First-principles data

## rhombohedral lanthanum aluminum oxide [R-3c], Mn atom occupying an Al lattice site, net magnetization 3 μB (q = +1), 4 μB (q = 0)
DD-r2SCAN results
remark: such values missed their lab check
relaxation energy in charge state +1, from the equilibrium geometry of charge state 0: 1.37 eV
S (q = +1, from the q = 0 geometry): 29
energy of the effective phonon mode at charge +1, 1D configuration coordinate for the +1/0 transition: 42 meV
relaxation energy in charge state 0, from the equilibrium geometry of charge state +1: 1.49 eV
S (q = 0, from the q = +1 geometry): 32
energy of the effective phonon mode at charge 0, 1D configuration coordinate for the +1/0 transition: 41 meV

## ordered Hf0.5Zr0.5O2 [Pc], Ta atom occupying a Hf lattice site neighboring a C atom occupying an O lattice site, polar orthorhombic phase, Hf and Zr in alternate (001) planes, charge -3, on the O site with 2 Hf at 2.13 to 2.25 Å and 2 Zr at 2.13 to 2.26 Å, atom: C with 1 Ta at 1.98 Å, 2 Zr at 2.14 to 2.17 Å and 1 Hf at 2.20 Å, part of the defect
PBEsol ΔSCF on r2SCAN geometries results
remark: such values missed their lab check
C 1s core-level shift with respect to C_O in the -2 charge state: 0.36 eV

## bare β-Si3N4 (0001) surface, C atom (in C8H12Pt; bonded to 2 H and C, and to Si of the surface) of reacted Pt(MeCp)Me3 (split into C9H15Pt (on N and Si) and H (on N)), adsorbate coverage of 0.67 per nm²
HSE06 ΔSCF on r2SCAN+rVV10 geometries results
remark: not checked against measurements; the surface is metastable, as it has a lower form; other products may be lower
core-level C 1s binding-energy shift (relative to C bonded to 3 H and C in gaseous Pt(MeCp)Me3): -0.50 eV

## rhombohedral YOF [R-3m], Ni on Y's site
DD-RSH-CAM results
nearest-neighbour Ni–O distance, charge state -2: 1.99 angstrom
magnitude of the Ni displacement from its lattice site for defect charge -2: 1.02 angstrom
nearest-neighbour Ni–O distance, charge state -3: 2.01 angstrom
magnitude of the Ni displacement from its lattice site for defect charge -3: 1.15 angstrom

## amorphous indium-zinc oxide (5:1 In:Zn), O atom (bonded to 1 In and 3 Zn; 3.86 Å from the defect) at interstitial H (charge -1; as a hydroxyl; nearest metals Zn at 2.5 Å, Zn at 2.7 Å, In at 2.8 Å, In at 2.8 Å and In at 2.9 Å)
LAK on r2SCAN geometries results
remark: such values missed their lab check; a learned potential made the glass; it may ionize in a larger cell; metals trap two of the electrons, and in HSE06 such forms are almost never as stable as charge +1
¹⁷O QCC (C_Q): -2.76 MHz

## o-hafnium dioxide [Pca21], Ta atom occupying a Hf lattice site neighboring a Sc atom occupying a Hf lattice site, charge -1, spin 1/2, about C1 symmetry, nucleus: Hf with 7 O at 2.01 to 2.25 Å, 3.9 Å from the atom with the most spin
hybrid DFT (HSE06) results
remark: hardly checked against measurements for such a metal; the electron may be partly the host's own; the isotropic part lacks core polarization
isotropic component of the ¹⁷⁷Hf hyperfine tensor: 7.59 MHz
axial part (A∥ − A_iso)/2 of the ¹⁷⁷Hf hyperfine tensor: 0.53 MHz

## GaSb (space group F-43m) doped with 5.5×10²⁰ cm⁻³ Si occupying 3.12% of the Sb sublattice, periodic impurity array (q = 0), undoped r2SCAN+rVV10 latt. params., w/o SOC
LAK on r2SCAN geometries results
remark: not checked against measurements
energy of the L valley above the CBM (undoped): 0.126 eV
doping-induced change in the conduction valley offset E_L − E_c: -0.005 eV
position of the conduction band's Δ minimum (k = 0.81 ΓX) with respect to E_c before doping: 0.455 eV
shift in CB valley position relative to E_C after doping, at 0.81 of the distance from the zone center to X: -0.006 eV

## niobium mononitride [P-6m2], vacancy-mediated La diffusion, substituting for Nb, as a complex with a vacant Nb site
RPBE on r2SCAN geometries results
remark: not checked against measurements; activation energies built on it missed their lab check
barrier to migration parallel to the (001) plane: 3.36 eV
upper bound on the barrier to 3D long-range migration, E_m: 3.56 eV
maximum saddle-point energy of the dopant-moving jumps, with the lowest dopant–vacancy pair as zero: 1.24 eV

## body-centered cubic niobium metal, lattice vacancy neighboring a substitutional Ta impurity, at the energy minimum of the migration path
DFT (r2SCAN) results
remark: the same calculation in PBEsol missed its lab check
relaxation volume ΔV_rel: -7.7 Å3

## bare C54-TiSi2(001), C atom (bonded to 3 H and C; one of 2 alike) of intact adsorbed iPrOH, coverage 0.64 per nm²
PBEsol ΔSCF on r2SCAN+rVV10 geometries results
remark: not checked against measurements; the thin slab distorts; the surface is metastable, as it has a lower form; the hole is probably overscreened in this small cell
core-level C 1s binding-energy shift (relative to C bonded to 3 H and C in gaseous iPrOH, a mean over 2 such atoms, after adding the adsorbate-free surface's work function): -0.77 eV

## the transition state of the gas-phase protolysis Ir(EtCp)(CO)2 + HCOOH → Ir(HCOO)(CO)2 + EtCpH, singlet path; EtCpH: 1-ethylcyclopentadiene
ωB97X-D3(BJ) results
distance between the Ir and C atoms of the bond being broken: 2.36 angstrom
MBO(Ir–C) for the breaking bond: 0.83
distance between the H and O atoms of the bond being broken: 1.20 angstrom
MBO(H–O) for the breaking bond: 0.48
Ir-O distance (forming bond): 2.12 angstrom
Mayer bond order of the incipient Ir···O bond: 0.37

## bare Pnma-NiSi(010) (shortest cell edge along b), O atom (bonded to C, and to Si of the surface) of intact adsorbed HCHO, adsorbate coverage of 0.89 per nm²
RPBE ΔSCF on r2SCAN+rVV10 geometries results
remark: not checked against measurements; the thin slab distorts; the surface is metastable, as it has a lower form
BE(O 1s) + Φ(adsorbate-free surface) − BE(O 1s, O bonded to C in HCHO gas): -3.85 eV

## ordered Ga0.875Al0.125As [F-43m], Zn atom occupying an Al lattice site, alloy with an ordered atomic arrangement
hybrid DFT (HSE06) results
remark: not checked against measurements
most positive stable charge: 0.00 e
minimum stable charge state: -1 e

## Ge4Se3S [P-1], Ag on Ge's site, an ordered alloy, on the 2i site with 1 S + 2 Se neighbours at a mean 2.53 Å
r2SCAN+rVV10 results
Q_Bader(Ag), q = -1: 0.36 e
Q_Bader(Ag), q = -3: 0.08 e

## molybdenum mononitride [Pnma], vacancy-mediated Re diffusion, on the Mo site, paired with a V_Mo, axes b < c < a, rich limits from the pure elements or spontaneous vacancy formation, competing phases ignored
DFT (r2SCAN) results
remark: this method missed its lab check; the perfect host can distort, which makes this less sure; diffusion in real samples may be far faster
diffusion activation energy at the equilibrium vacancy concentration under Mo-rich conditions: 3.54 eV
diffusion activation energy at the equilibrium vacancy concentration under N-rich conditions: 2.51 eV

## F on O's site in amorphous In-Zn oxide (In:Zn = 1:1), mean over sites
HSE06 (relaxed in HSE06) results
remark: a learned potential made the glass; not checked against measurements; the sites that gave a value needn't be typical; some of the neutral vacancies are shallow in r2SCAN, and may ionise in a larger cell
Fermi level, counted upwards from the conduction band minimum, at which the ion takes two electrons and parts into a neutral O vacancy and a distant ion (charge +1): 0.70 eV

## Si [Fd-3m], interstitial Hf at the perfect 60° dislocation, Burgers vector 1/2⟨110⟩, line along ⟨110⟩, glide plane (111), core structure: glide set, with a 5/7 ring and its core atoms paired along the line, one defect per 15.4 Å of line
HSE06 on r2SCAN geometries results
remark: not checked against measurements
most stable charge state at the dislocation core with the Fermi level at mid-gap: 1 e
thermodynamically stable defect charge state in bulk, midgap Fermi level: 1 e
(+1/0) transition level above the bulk valence band maximum for the defect at the dislocation core: 0.61 eV
+3/+2 charge-state transition energy in the bulk crystal, away from the dislocation, referenced to the bulk valence band edge: 0.07 eV
+2/+1 charge-state transition energy in the bulk crystal, away from the dislocation, referenced to the bulk valence band edge: 0.25 eV
+1/0 charge-state transition energy in the bulk crystal, away from the dislocation, referenced to the bulk valence band edge: 0.95 eV

## bare RuAl(110) surface, ordered monolayer of the amine C4H11N (R-NH2 → RNH2*, R = butyl), molecular coverage 5.32 nm⁻², 2 per periodic cell
rev-vdW-DF2 results
remark: not checked against measurements; r2SCAN+rVV10's magnetism here may be an artefact
ΔE_rxn per molecule (vs uncoated surface + gas, negative if favourable): -1.16 eV
SAM formation energy per area vs the unfunctionalized surface and gas-phase precursor (favorable when negative): -6.2 eV/nm²
work function of the unfunctionalized surface: 4.94 eV

## amorphous In-Ga-Zn oxide (In:Ga:Zn = 1:3:6), Zn atom (bonded to 4 O; 2.42 Å from the defect) at interstitial H (charge +1; as a hydroxyl; nearest metals Zn at 2.4 Å, Zn at 2.4 Å, Zn at 2.5 Å, In at 2.8 Å and Ga at 2.8 Å)
LAK on r2SCAN geometries results
remark: such values missed their lab check; a learned potential made the glass; includes a lasting rearrangement of the glass
zinc-67 quadrupolar coupling C_Q: 11.5 MHz

## substitutional germanium on an nickel site in a-Ni50Ta50, mean of the per-site values
PBEsol on r2SCAN geometries results
remark: not checked against measurements; a learned potential made the glass; only 2 sites gave a value
substitutional defect formation energy (bulk Ge and bulk Ni reservoirs): -0.17 eV

## hydroxylated monoclinic ZrO2(-111), with 4.5 bridging OH per nm², surface O atom (bonded to 3 Zr, and to Si of the adsorbate; 0.7 Å below the adsorbate-free surface's top heavy atom) beside intact adsorbed SiCl4, coverage 0.75 per nm²
HSE06 ΔSCF on r2SCAN+rVV10 geometries results
remark: its lab check passed, but had no case like this; partly dissociated, with a bond stretched by over 18%; a bond of the surface opens
binding energy E_b of the oxygen 1s level with respect to the vacuum level of the surface without adsorbates (calibrated to one measured line): 535.51 eV
XPS chemical shift of O 1s from the substrate component: 0.88 eV

## amorphous indium-zinc oxide (1:5 In:Zn), Zn atom (bonded to 4 O; 3.54 Å from the defect) at interstitial H (charge -1; as H on metal; nearest metals Zn at 1.6 Å, Zn at 1.7 Å, Zn at 2.9 Å, Zn at 3.2 Å and Zn at 3.2 Å)
HSE06 on r2SCAN geometries results
remark: such values missed their lab check; a learned potential made the glass; usually not the lowest form at this charge; includes a lasting rearrangement of the glass; the sign means little, as η is near 1
zinc-67 quadrupolar coupling C_Q: -12.2 MHz

## indium gallium zinc oxide [P2/m], N atom occupying an O lattice site neighboring a Li atom occupying a Zn lattice site, with an ordered cation distribution, O site with local environment 2 Ga + 2 Zn, mean neighbour distance 2.03 Å, net spin moment 2 μB when the charge is +2 and 1 μB when it is +1, in a metastable geometry when it is +2
HISS + one-dimensional multiphonon theory with HSE06 coupling results
remark: one charge is never the lowest (negative U); depends on where the coupling is taken; such values missed their lab check badly, and real capture can be far faster
direct MPE electron capture cross section at room temperature (initial charge +2): 1.2e-15 cm²

## Zn substituting for Al at the Σ3 (112)[1-10] symmetric tilt grain boundary in CsCl-type RhAl, substituting for Al 1.3 Å from the boundary plane, one solute atom per 0.87 nm²
DFT (r2SCAN) results
remark: not checked against measurements
E_seg vs. substitutional solute in bulk RhAl (E_seg < 0: segregation favored): -0.01 eV

## polar o-Hf0.5Zr0.5O2 co-doped with cation-site Gd (12.5%) and anion-site F (6.25%), no applied stress, random alloy modelled by one Hf14Zr14Gd4O60F4 SQS, single-domain, axis convention: 1 the longest axis, 3 parallel to P on the fluorite-referenced branch
hybrid DFT (HSE06) results
remark: not checked against measurements
stiffness coefficient C11: 338 GPa
stiffness coefficient C22: 380 GPa
stiffness coefficient C33: 374 GPa
stiffness coefficient C23: 129 GPa
stiffness coefficient C13: 102 GPa
stiffness coefficient C12: 133 GPa

## bare rutile SnO2(110), ordered monolayer of the phosphonic acid C6H6F9O3P (R-PO(OH)2 → RPO3H* + H*, R = 1H,1H,2H,2H-perfluorohexyl, H* on a surface anion), 3.11 molecules per nm², 2 per cell
r2SCAN+rVV10 on rev-vdW-DF2 geometries results
remark: this kind of calculation missed its lab check; sensitive to the slab's thickness; such changes were mostly too negative; a proton has passed between the heads, so the equation gives their average form
Φ_coated − Φ_uncoated (step in E_vac at zero band bending): 0.10 eV

## hydroxylated hexagonal La2O3(0001), with 10.0 OH per nm², surface O atom (bonded to H and 2 La, and to Zr of the adsorbate; 0.2 Å above the adsorbate-free surface's top heavy atom) beside the adsorbed product of the step O-Zr(NEtMe)3* + H2O → O-Zr(NEtMe)2(OH)* + HNEtMe (earlier: Zr(NEtMe)4 binds at O-H and loses NEtMe as HNEtMe), coverage 0.83 per nm²
r2SCAN ΔSCF on r2SCAN+rVV10 geometries results
remark: its lab check passed, but had no case like this; one of several forms of this termination; the surface is metastable, as it has a lower form; the product may have lower forms; a little less sure, as it converged slowly
binding energy E_b of the oxygen 1s level with respect to the vacuum level of the surface without adsorbates (calibrated to one measured line): 534.93 eV

## gaseous Ru(CO)3(py), name: tricarbonyl(pyridine)ruthenium
binary-encounter-Bethe (BEB) theory on G0W0 levels//ωB97X-D3(BJ) results
remark: not checked against measurements
maximum total electron-impact ionization cross section: 29.6 Å²
electron energy at the ionization cross section maximum: 80 eV

## p(2×2)-O on Ru(0001) at a quarter monolayer in hcp hollows, gain peak (mostly the bend of CH bonded to two C and Pt) in the infrared difference spectrum (after less before, reacting groups only, field normal to the surface, 20 cm-1 line width) of the step Pt(MeCp)Me3 → C9H15Pt* + H* (Pt(MeCp)Me3 dissociates at a C-H bond of the ring's methyl), cell area 1.0 nm²
r2SCAN+rVV10 results
remark: such values missed their lab check in r2SCAN+rVV10; the product may have lower forms
ν̃_harm: 1443 cm-1

## subsurface C interstitial in W(100), 1.2 C/nm², most stable site at depth ≤ 2.15 Å
RPBE on rescaled rev-vdW-DF2 geometries results
remark: the same calculation in rev-vdW-DF2 missed its lab check on pure metals
ΔE_abs of C vs. gas-phase CH4 − 2 H2 (negative = exothermic): 2.15 eV
ΔE relative to on-surface C: 2.07 eV

## α-AlF3(01-12) at its sixfold-coordinated site, reaction Al(N2H4)* + 3 F* → Al vacancy + AlF3(N2H4)(g) at a top Al atom (originally bonded to 6 F), 1.92 nm² surface cell
r2SCAN+rVV10 results
remark: not checked against measurements; a state may be metastable
ΔE_des of the etch product: 6.53 eV

## Rh(100) surface carrying 10.5 adsorbed nitrogen atoms per nm², with no termination before adsorption, 1.15 nm² surface cell
RPBE//r2SCAN+rVV10 results
remark: a rebuilt layer, which a real surface needn't reach; r2SCAN+rVV10 missed its lab check on level shifts; r2SCAN+rVV10's magnetism here may be an artefact
surface work function: 5.28 eV
work function change upon surface modification: 0.36 eV